Computed values

With one-shot HSE06 on r2SCAN+rVV10 orbitals and geometries, we obtain for a slab model of the monoclinic HfO2 (111) surface (P21/c, free-standing, 5 cation layers) (adsorbate-free (2 × 1) surface unit cell) (remark: not checked against measurements; the k-mesh can miss a band edge) an average ionization potential of the two surfaces of 7.93 eV, an EA (average of both surfaces) of 2.17 eV and a computed energy gap (counting any surface states) of 5.8 eV.